We ran r²SCAN with half a core hole on an O atom (neighbours Ga at 1.82 Å (which has 4 O), In at 2.11 Å (5 O), In at 2.23 Å (6 O)) in amorphous phase of In-Ga-Zn-O with 2:1:1 cation stoichiometry (defect-free, quenched sample 1, 1 eV broadening, energy scale calibrated to ZnO's measured peak) (remark: such values missed their lab check; a learned potential made the glass) and found that its oxygen K-edge XAS onset (0.25 Mb cross-section threshold) is 531.73 eV, its E_centroid (O K-edge XAS, 528–548 eV) is 538.61 eV, its position of the 1st of 2 absorption peaks at the O K edge is 534.1 eV and its O K-edge absorption peak energy (2nd of 2 peaks) is 538.2 eV. When [NbO(OH)3(H2O)2](aq) + HSO4⁻(aq) + H⁺(aq) ⇌ [Nb(SO4)(OH)3(H2O)2](aq) + H2O (ligand, in any protonation state: sulfate) is calculated with r²SCAN-D4/SMD//B3LYP-D4 with 12 explicit outer waters (remark: not checked against measurements, and ωB97M-V/SMD's mean absolute error on binding constants is 1.8 log units), the log K value for the reaction at 25 °C is 3.7. When adsorbed RuO on Ru(0001) is calculated with rev-vdW-DF2, the shortest Ru_ads–Ru_surf distance is 2.43 Å and the Ru–O bond length in the adsorbate is 1.69 Å. When an O vacancy defect adjacent to an O vacancy defect (v_O–v_O) in monoclinic zirconia (charge 0, on the O site with 4 Zr at 2.15 to 2.27 Å, atom: O with 4 Zr at 2.13 to 2.34 Å, 2.5 Å from the defect) is calculated with HSE06 ΔSCF on r²SCAN geometries (remark: such values missed their lab check), the ΔEB(O 1s) relative to the same site in the perfect lattice is 0.05 eV and the O 1s core-level binding energy shift relative to the average over O sites in the perfect crystal is 0.30 eV. When a vacuum-separated Hf0.5Zr0.5O2 (010) slab containing 6 cation planes and constructed from the non-centrosymmetric orthorhombic structure (space group Pca2_1) (polar axis c, Hf and Zr in alternate planes, at +3% biaxial strain, bare) is calculated with r²SCAN+rVV10 (remark: not checked against measurements), the σ11 for bulk material strained to match the film (axis 1 along the 5.21 Å in-plane cell edge, tension positive) is 11.06 GPa, the transverse in-plane stress in an equally strained bulk crystal (⊥ to the cell's 5.21 Å side, tension taken as positive) is 9.24 GPa, the magnitude of the in-plane shear component of the bulk stress tensor at the same strain (x along the 5.21 Å cell vector) is 0.03 GPa, the tensile (+) or compressive (−) surface stress along the cell's 5.21 Å axis is -2.54 N/m, the diagonal component of the surface stress tensor perpendicular to the 5.21 Å lattice vector (tension taken as positive) is 1.69 N/m and the abs. shear surface stress (along the 5.21 Å cell axis) is 0.02 N/m. When F interstitial migration in cubic IrAl (space group #221) (at the highest saddle for diffusion in three dimensions, F next to 3 Al and 2 Ir) is calculated with r²SCAN (remark: the real crystal is probably full of vacancies, unlike this ideal one), the Bader charge on F is -0.92 e and the fluorine atomic volume V from Bader partitioning is 8.0 Å^3. We ran PBEsol + Boltzmann transport with a constant mean free path on hexagonal SrCo2Al9 (space group #191) (r2SCAN structure) (remark: not checked against measurements) and found that its orbital MR (B ⊥ I, Bλ = 100 T nm, three-axis average) is 0.86 %, its orbital MR (B ⊥ I, Bλ = 1000 T nm, three-axis average) is 24 %, its orbital Δρ∥/ρ0 averaged over three axes at Bℓ = 100 T·nm is 0.31 % and its orbital Δρ∥/ρ0 averaged over three axes at Bℓ = 1000 T·nm is 8.1 %. When wurtzite-type GaN with magnesium substituted on 8.33% and titanium on 8.33% of the cation sites ((0001) film at +2% biaxial strain, one quasi-random Ga40Mg4Ti4N48 cell) is calculated with GGA-PBEsol (remark: not checked against measurements), the κ⊥ (static, perpendicular to c, fixed strain) is 11.54 and the static dielectric constant parallel to c at constant strain, ε∥^S is 13.29.